Calculated properties

| Formula | Space group | System | Functional | Result |
|---|---|---|---|---|
| RaPtSi | No. 14 | (100) slab | DFT (r2SCAN) | WF 1.72 eV |
| CdSnCl6 | No. 148 | - | r²SCAN+rVV10 | cell volume per atom 24.3 Å3/atom |
| InAs incorporating 47% GaAs and 10^18.55 cadmium atoms per cm³, grown at 800 °C with anion share 0.2 under a hydrogen pressure of 10^−1 bar and subsequently heat-treated at 400 °C | - | - | HSE (33% exact exchange) with PBEsol spin-orbit shift | acceptor ionisation energy 0.0262 eV |
| AuPbSn | No. 186 | - | r²SCAN+rVV10 | formation energy -0.05 eV per atom |
| TaS2I2 | No. 2 | - | r²SCAN+rVV10 | total magnetic moment per atom 0.00 μB/atom |
| LuOCl | No. 166 | - | r²SCAN+rVV10 | cell volume per atom 18.1 Å3/atom |
| Ba2LuIn3O8 | No. 26 | - | DFT (r2SCAN) | hydrogenic donor binding energy 24.20 meV; donor Bohr radius 19.7 Å; static relative permittivity εr screening a point charge 14.9 |
| SiO2: α-quartz with 1 N, 2 Na and 2 H added, and 1 O removed, in charge state +1, structure f29315 | - | - | DFT (r2SCAN) | E − E_start -0.19 eV |